Rb₃PaU₂Te₆ in C2/m, monoclinic was studied in r2SCAN+rVV10, where its E_f equals -1.21 eV atom⁻¹. Within r2SCAN+rVV10, Hf₂SeS₃ in P3̄m1, trigonal is found to have an E_f of -1.74 eV atom⁻¹. KSrGeCl₅ in C2/c, monoclinic was studied in r2SCAN+rVV10, where its E_f equals -1.96 eV atom⁻¹. Within r2SCAN, MgRhCuGa in F4̄3m, cubic is found to have an E_f of -0.40 eV atom⁻¹. Ba₂Rh₂Sn₂N in C2/m, monoclinic was studied in r2SCAN, where its E_f equals -0.65 eV atom⁻¹. Mn₂GaC in R3̄m, rhombohedral was studied in r2SCAN, where its E_f equals -0.14 eV atom⁻¹. Within r2SCAN+rVV10, C₁₃H₁₁CdNO₇ in P1̄, triclinic is found to have an E_f of -0.50 eV atom⁻¹. Within r2SCAN, Ru2NbIn in Fm-3m is found to have an E_f of -0.37 eV atom⁻¹. Ag5Te4 in I4/m was studied in r2SCAN, where its E_f equals -0.01 eV atom⁻¹. Pr₂US₅ in Pnma, orthorhombic was studied in r2SCAN, where its E_f equals -2.21 eV atom⁻¹. Within r2SCAN, Ba₂SrTcO₆ in P2₁/c, monoclinic is found to have an E_f of -2.58 eV atom⁻¹. ZrPdIn in P63/mmc was studied in r2SCAN, where its E_f equals -0.65 eV atom⁻¹.